First-principles data

formula	space group	case	method	remark	result
hydroxylated m-HfO2(-111) (2.3 terminal OH nm⁻², 2.3 bridging OH nm⁻²)	-	reaction CoCp(CO)2 → Co(C5H5)(CO)* + CO (neutral ligand's displacement), 1.31 nm² cell	transition-state theory on rev-vdW-DF2//r2SCAN+rVV10	not checked against measurements; a spin crossing wasn't calculated; its electronic state is in doubt; the barrier may be largely the molecule's release from another site; the products lie above the transition state	log₁₀ of the first-order rate constant for reaction from the adsorbed state, in s⁻¹, at 300 °C 1.2; log₁₀ of the first-order rate constant for reaction from the adsorbed state, in s⁻¹, at 400 °C 3.1
zinc-blende GaP	F-43m	P self-interstitial (P_i), charge -1, C2 symmetry	HSE06 at r2SCAN's lattice	-	P–P bond length at the defect (64-site supercell, single k-point) 2.170 Å
amorphous In-Ga-Zn-O (In:Ga:Zn = 5:1:6)	-	O atom (neighbours Zn at 1.97 Å (which has 5 O), In at 2.20 Å (6 O), In at 2.27 Å (4 O), In at 2.28 Å (5 O); 3.11 Å from the defect) at an O vacancy holding one H (charge 0; as H on metal; the missing O was bonded to 2 In and 2 Zn; nearest metals Zn at 1.9 Å, In at 2.0 Å, In at 2.0 Å, Zn at 2.3 Å and Zn at 3.1 Å)	LAK on r2SCAN geometries	a learned potential made the glass; it may ionize in a larger cell; this form is never the stable one in HSE06	s-like net spin within the atom's PAW radius 0.009 electrons; atomic p spin population (PAW sphere) 0.090 electrons
hydrogen-passivated Si0.5Ge0.5(100)-2×1 surface (one H on each dimer atom)	-	O atom (in C4H10AlO; bonded to C and Al) of the adsorbed product of the step Si-H* + AlMe2(OiPr) → Si-AlMe(OiPr)* + CH4, coverage 0.82 per nm²	r2SCAN on r2SCAN+rVV10 geometries	one random arrangement of the alloy; the product may have lower forms	initial-state Bader charge of O (no core hole) -1.39 e; QTAIM charge of O in the presence of the core hole, including the hole's charge -0.78 e; number of electrons gained by the adsorbate on core-hole formation from Bader analysis, which overestimates the charge transfer 0.25
[Y(C2HO4)(H2O)6]2+ cation in aqueous media	-	square antiprismatic, singlet, ligand bound by 2 carboxyl O, protonated at carboxyl O; ligand, in any protonation state: oxalate	ωB97M-V/SMD//B3LYP-D4 with 12 explicit outer waters	-	summed IAO partial charge of the outer waters 0.61 e
dissociation of adsorbed N2H4 into adsorbed NH2NH and H on Ru(10-15) with 1.8 preadsorbed Cp ligands per nm²	-	1.69 nm² cell	harmonic transition-state theory on RPBE//rev-vdW-DF2	-	log10(k_f/s⁻¹) at 200 °C 8.5; log10(k_f/s⁻¹) at 300 °C 9.4; log10(k_f/s⁻¹) at 400 °C 10.0; log10(k_rev/s⁻¹) at 300 °C, per site at unit coverages 2.8
tetragonal GeO2	-	substitutional Ni impurity at the Ge site (Ni_Ge), charge -2, spin 1, about D2h symmetry, nucleus: Ge with 6 O at 1.81 to 1.93 Å, 2.84 Å from the atom with the most spin, mean of 2 alike	DD-PBE0 on HSE06 geometries	-	e²qQ/h of ⁷³Ge -30.8 MHz; Voronoi spin population of the atom 0.000 electrons
free-standing (010) slab of polar orthorhombic (Pca21) HfO2 with 6 cation layers	-	polar axis c, 2×1 cell, bare, doped with 1 Ti for Hf per 53 Å² cell, dopants in the outermost cation layer at the face with the higher vacuum level before doping	r2SCAN on r2SCAN+rVV10 geometries	the same calculation in r2SCAN+rVV10 missed its lab check	dopant segregation energy from the center of the film (negative when segregation is favored) -0.750 eV per Ti
alpha-quartz O2Si	-	substitutional Te impurity at the O site (Te_O), charge +1, spin 1/2, about C1 symmetry, nucleus: O with 2 Si at 1.62 to 1.63 Å, 3.12 Å from the atom with the most spin	r2SCAN on HSE06 geometries	-	e²qQ/h for ¹⁷O -5.14 MHz; Voronoi spin population of the atom 0.050 electrons
amorphous InGaZnO4	-	In atom (with a share of the trapped electrons; neighbours O at 2.14, 2.18, 2.30 and 2.32 Å; nearest metal Ga at 2.61 Å; 1.52 Å from the defect) at an O vacancy with one H 2.6 Å away (charge -1; as H on metal; the missing O was bonded to 1 In, 1 Ga and 1 Zn; the metals nearest to the vacant site are In at 1.5 Å, Ga at 1.6 Å, Ga at 2.6 Å, Ga at 3.5 Å and Ga at 3.6 Å)	LAK on r2SCAN geometries	such values missed their lab check, which had only other elements; a learned potential made the glass; the structure isn't a minimum in HSE06; metals trap two of the electrons, and in HSE06 such forms are almost never as stable as charge +1	C_Q (e²qQ/h) of ¹¹⁵In -283 MHz; EFG asymmetry parameter η 0.52
ZB AsGa	-	substitutional Si impurity at the As site paired with the As vacancy (Si_As–V_As), charge +1, spin 1/2, about Cs symmetry, nucleus: Ga with 4 As at 2.45 to 2.48 Å, 4.03 Å from the atom with the most spin	r2SCAN on HSE06 geometries	this charge is never the stable one	Voronoi spin population of the atom 0.017 electrons
pre-reactive complex for the protonolysis reaction ZrF4 + H2O2 → Zr(OOH)F3 + HF in the gas phase	-	singlet	ωB97M-V//ωB97X-D3(BJ)	not checked against measurements	H − H(separated reactants) at 298 K -67.9 kJ mol⁻¹
amorphous ternary oxide containing gallium and zinc in a mole ratio of 5 to 1	-	O atom (bonded to 3 Ga at 1.84 to 1.94 Å), defect-free, quenched sample 5	LAK on r2SCAN geometries	such values missed their lab check; a learned potential made the glass	¹⁷O C_Q 5.08 MHz
C diffusion along the coincidence interface of Mo(001) with TiN(001)	-	matched at 8:9 surface cells, rotated by 45°, TiN strained by -0.7% and -0.7%	PBEsol	the same calculation in r2SCAN missed its lab check; an idealized interface	E_a along [010], with any defect formation energy included 2.20 eV; E_a along [-100], with any defect formation energy included 2.20 eV; activation energy in the easiest direction minus the bulk value 0.87 eV; ΔQ + E_seg for the direction of lowest activation energy, with ΔQ = Q_gb − Q_bulk -1.42 eV
A-type La2O3	-	substitutional Fe impurity at the La site (Fe_La), net spin 6 μB at charge +1 and 5 μB at charge 0	HSE06	the host itself traps this carrier about as well	(0/+) charge transition level above the VBM 0.69 eV; (0/+) charge transition level below the CBM 4.55 eV
(001) face of bare monoclinic WO3	-	ordered monolayer of the carboxylic acid C7H5F9O2 (R-COOH → RCOO* + H*, R = 1H,1H,2H,2H-perfluorohexyl, H* on a surface anion)	BEEF-vdW on rev-vdW-DF2 geometries	not checked against measurements; a small difference, which magnifies errors; at one density or more, protons moved, so the layer isn't quite the equation's product	ΔE per added molecule (1.84 → 3.69 molecules/nm², ΔE < 0 favorable) -1.5 eV